Crystal  System  Method  Remark  Result
Si₂N₂O in non-crystalline form  reaction Si-O + H2 → Si-H + H-O of one molecule with one Si-O bond, representative scissile bond of 1.65 Å, attacked Si center bearing 1 O and 3 N, departing O 2-fold coordinated by Si with a bond angle of 115°  transition-state theory on r2SCAN+rVV10  not checked against measurements; a learned potential made the glass; no tunnelling or back reaction  log10(A/s⁻¹) at 25 °C (ZPE term included in A) 12.5; log10 of the first-order rate constant in s⁻¹ at 400 °C for a molecule adjacent to the bond -7.2; base-10 logarithm of the per-bond reaction rate in s⁻¹ under equilibrium with the gas phase (p = 1 bar, T = 400 °C) -17.6; log10(A/s⁻¹) at 400 °C (ZPE term included in A) 12.4; log10 of the first-order rate constant in s⁻¹ at 900 °C for a molecule adjacent to the bond 1.1; base-10 logarithm of the per-bond reaction rate in s⁻¹ under equilibrium with the gas phase (p = 1 bar, T = 900 °C) -7.3
BPSG with an atomic ratio B:P:Si = 3:2:14 (modeled as Si₂₈B₆P₄O₇₅)  reaction Si-O + H2O → Si-OH + H-O of one molecule with one Si-O bond, attack on Si bonded to 4 O, cleaving one typical 1.62 Å bond to O that bridges 2 Si at 143°  transition-state theory on r2SCAN+rVV10  not checked against measurements; the glass is a bond-switching model; rough, as the saddle's unstable mode wasn't resolved; no tunnelling or back reaction  log10(A/s⁻¹) at 900 °C (ZPE term included in A) 11.9
borosilicate glass with four B to 15 Si (modelled as Si30B8O72)  reaction B-O + HF → B-F + H-O of one molecule with one B-O bond, at one 1.36 Å bond picked as typical, with the attacked B bonded to 3 O, and the leaving O to 1 B and 1 Si at an angle of 145° to the bond  transition-state theory on r2SCAN+rVV10  not checked against measurements; the glass is a bond-switching model; the attacked bond doesn't fully break; no tunnelling or back reaction  log10(A/s⁻¹) at 900 °C (ZPE term included in A) 12.3
a-SiCN:H (21 at.% H, Si₄₆N₃₂C₂₆H₂₈)  reaction Si-C + NH3 → Si-NH2 + H-C of one molecule with one Si-C bond, at one 1.92 Å bond picked for a low transition state, with the attacked Si bonded to 1 H, 1 N and 2 C, and the leaving C to 1 H and 3 Si at angles of 97°, 112° and 133° to the bond  transition-state theory on r2SCAN+rVV10  not checked against measurements; the glass is a bond-switching model; no tunnelling or back reaction  log10(A/s⁻¹) at 25 °C (ZPE term included in A) 13.2; log10(A/s⁻¹) at 400 °C (ZPE term included in A) 13.1; log10(A/s⁻¹) at 900 °C (ZPE term included in A) 13.0
amorphous SiO₂ containing one OH for every six silicon atoms (simulated as Si₃₆O₇₅H₆)  reaction Si-OH + HF → Si-F + H2O of one molecule with one Si-OH bond, one representative site: d(Si–O) = 1.61 Å, ∠Si–O–H = 124°, attacked Si neighbors 4 O, leaving O neighbors 1 H + 1 Si  transition-state theory on r2SCAN+rVV10  not checked against measurements; the glass is a bond-switching model; the highest of 2 saddles; no tunnelling or back reaction  log10(A/s⁻¹) at 25 °C (ZPE term included in A) 13.0; log10 of the first-order rate constant in s⁻¹ at 400 °C for a molecule adjacent to the bond 3.5; base-10 logarithm of the per-bond reaction rate in s⁻¹ under equilibrium with the gas phase (p = 1 bar, T = 400 °C) 1.2; log10(A/s⁻¹) at 400 °C (ZPE term included in A) 12.5; log10 of the first-order rate constant in s⁻¹ at 900 °C for a molecule adjacent to the bond 7.2; base-10 logarithm of the per-bond reaction rate in s⁻¹ under equilibrium with the gas phase (p = 1 bar, T = 900 °C) 3.0
a-Si:H with C_H = 10 at.% (simulation cell: H₁₂Si₁₀₈)  reaction Si-H + H2 → Si-H + H2 of one molecule with one Si-H bond, at one 1.49 Å bond picked for a low transition state, with the attacked Si bonded to 2 H and 2 Si, and the leaving H to 1 Si  transition-state theory on r2SCAN+rVV10  not checked against measurements; a learned potential made the glass; other bonds change too; the highest of 2 saddles; rough, as the saddle's unstable mode wasn't resolved; a higher saddle may lie on the way; no tunnelling or back reaction  log10(A/s⁻¹) at 25 °C (ZPE term included in A) 9.6; log10 of the first-order rate constant in s⁻¹ at 400 °C for a molecule adjacent to the bond -5.7; log10(A/s⁻¹) at 400 °C (ZPE term included in A) 9.4; log10 of the first-order rate constant in s⁻¹ at 900 °C for a molecule adjacent to the bond 0.6; log10(A/s⁻¹) at 900 °C (ZPE term included in A) 9.3
a-SiCN:H (39 at.% H, Si₃₆N₂₂C₂₈H₅₄)  reaction Si-C + CH3OH → Si-OCH3 + H-C of one molecule with one Si-C bond, single site chosen for a low-energy transition state: bond length 1.92 Å, Si under attack with 2 N and 2 C neighbors, departing C with 1 H and 3 Si neighbors and angles to the bond of 93°, 102° and 146°  transition-state theory on r2SCAN+rVV10  not checked against measurements; the glass is a bond-switching model; no tunnelling or back reaction  log10(A/s⁻¹) at 900 °C (ZPE term included in A) 11.5
amorphous SiO_x (x = 1.5) in a supercell of composition Si₄₄O₆₆  reaction Si-O + HF → Si-F + H-O of one molecule with one Si-O bond, at one 1.65 Å bond picked for a low product, with the attacked Si bonded to 2 O and 2 Si, and the leaving O to 2 Si at an angle of 153° to the bond  transition-state theory on r2SCAN+rVV10  not checked against measurements; the glass is a bond-switching model; no tunnelling or back reaction  log10(A/s⁻¹) at 900 °C (ZPE term included in A) 11.9
organosilicate glass (SiCOH) with one methyl group to each Si (modelled as Si22C22O33H66)  reaction Si-CH3 + H2O → Si-OH + CH4 of one molecule with one Si-CH3 bond, at one 1.85 Å bond picked for a low transition state, with the attacked Si bonded to 2 O and 2 C, and the leaving C to 3 H and 1 Si at angles of 111°, 111° and 113° to the bond  transition-state theory on r2SCAN+rVV10  not checked against measurements; the glass is a bond-switching model; no tunnelling or back reaction  log10(A/s⁻¹) at 25 °C (ZPE term included in A) 13.3; log10 of the first-order rate constant in s⁻¹ at 400 °C for a molecule adjacent to the bond -3.3; base-10 logarithm of the per-bond reaction rate in s⁻¹ under equilibrium with the gas phase (p = 1 bar, T = 400 °C) -6.9; log10(A/s⁻¹) at 400 °C (ZPE term included in A) 12.2; log10 of the first-order rate constant in s⁻¹ at 900 °C for a molecule adjacent to the bond 3.0; base-10 logarithm of the per-bond reaction rate in s⁻¹ under equilibrium with the gas phase (p = 1 bar, T = 900 °C) -1.7
Si₄O₅N₂ in non-crystalline form  reaction Si-O + H2O → Si-OH + H-O of one molecule with one Si-O bond, one bond chosen for a low TS, 1.64 Å long, coordination 3 O + 1 N at the attacked Si and 2 Si at the leaving O, angle at that O 94°  transition-state theory on r2SCAN+rVV10  not checked against measurements; a learned potential made the glass; no tunnelling or back reaction  log10(A/s⁻¹) at 25 °C (ZPE term included in A) 13.2; log10 of the first-order rate constant in s⁻¹ at 400 °C for a molecule adjacent to the bond 6.4; base-10 logarithm of the per-bond reaction rate in s⁻¹ under equilibrium with the gas phase (p = 1 bar, T = 400 °C) 3.6; log10(A/s⁻¹) at 400 °C (ZPE term included in A) 12.2; log10 of the first-order rate constant in s⁻¹ at 900 °C for a molecule adjacent to the bond 8.5; base-10 logarithm of the per-bond reaction rate in s⁻¹ under equilibrium with the gas phase (p = 1 bar, T = 900 °C) 4.4
porous organosilica glass (SiCOH) with Me/Si = 2/3 (simulation cell: Si₂₇C₁₈O₄₅H₅₄)  reaction Si-CH3 + HCl → Si-Cl + CH4 of one molecule with one Si-CH3 bond, at one 1.84 Å bond picked for a low transition state, with the attacked Si bonded to O at 1.62, O at 1.62, O at 1.63 and C at 1.84 Å, and the leaving C to 3 H and 1 Si at angles of 111°, 111° and 112° to the bond  transition-state theory on r2SCAN+rVV10  not checked against measurements; the glass is a bond-switching model; no tunnelling or back reaction  log10(A/s⁻¹) at 900 °C (ZPE term included in A) 11.9
amorphous SiN:H network in which H makes up 20% of the atoms (Si₄₄N₆₂H₂₆ cell)  reaction Si-H + H2S → Si-SH + H2 of one molecule with one Si-H bond, a single 1.48 Å bond taken as typical, Si under attack has 1 Si–H and 3 Si–N bonds, leaving H is bonded to 1 Si  transition-state theory on r2SCAN+rVV10  not checked against measurements; the glass is a bond-switching model; no tunnelling or back reaction  log10(A/s⁻¹) at 900 °C (ZPE term included in A) 13.3